Simulation summary

O9 S2 Zn3 [Cmcm, no. 63], (001) face by band alignment (HSE06, as a correction to r2SCAN) (remark: from the mean of two faces 0.8 eV apart; about 1.7 eV more on a face of like energy) => HSE06 hole injection barrier from cubic SiC 1.56 eV
Ca3 Mo1 O6 [P21/c, no. 14], (001) face, against: SiC by band alignment (HSE06, as a correction to r2SCAN) (remark: from the mean of two faces 0.9 eV apart; about 0.8 eV more on a face of like energy) => HSE06 hole injection barrier from cubic SiC -0.07 eV, minimum band offset relative to cubic SiC at the most stable surface (HSE06) -0.07 eV
Ge1 O6 Sr1 Te1 [P312, no. 149], (0001) face by band alignment (HSE06, as a correction to r2SCAN) (remark: about 2.9 eV more on a face of like energy) => HSE06 hole injection barrier from cubic SiC -0.94 eV